First-principles data

Within hybrid DFT (HSE06), the (100) surface of NaBr·2H2O [P21/c] (ending in 2 H over Br, from the bulk band edges) is found to have an ionization potential of 7.07 eV.
the barium zinc pyrophosphate(100) surface [P-1, no. 2] (outermost layer O, subsurface O and BaZnO) was studied in DFT (r2SCAN), where its surface energy σ equals 0.64 J m-2.
Within DFT (r2SCAN), gallium nitride is found to have a minimum gallium–nitrogen bond distance d$_{min}$ of 1.95 Å.
Within DFT (r2SCAN), the TbAsSe(010) surface [Pnma, no. 62] (outermost layer TbAsSe, subsurface TbAsSe) is found to have a surface energy σ of 1.00 J m-2.